crystal	system	functional	remark	mean position of the minority-spin Mo d resonance in the conduction band with respect to the valence band top [eV]	minimum energy of the minority-spin Mo d band within the conduction band, measured from the valence-band edge [eV]	top of the minority-spin Mo d-derived conduction-band states, measured from the valence band maximum [eV]	filling fraction of the minority-spin Mo d level resonant with the conduction band [%]	fraction of the minority-spin Mo d conduction-band state localized on Mo [%]
Zn2SnO4 (P4122) with Mo on 12.5% of the Sn sites (1.5×10²¹ cm⁻³)	periodic array of neutral dopants, at the undoped r2SCAN lattice, no spin-orbit coupling	LAK on r²SCAN geometries	not checked against measurements	4.20	3.68	4.85	0.0	69
MgZnO2 (Pmc2₁) containing 6.6×10²⁰ cm⁻³ Mo dopants on Zn sites (Mo occupancy of 3.12% of the Zn sites)	ordered alloy, periodic array of neutral dopants, at the undoped r2SCAN lattice, site symmetry 1, no spin-orbit coupling	r²SCAN	not checked against measurements; another form is close in energy, and other methods may prefer it	4.71	4.25	6.17	0.0	62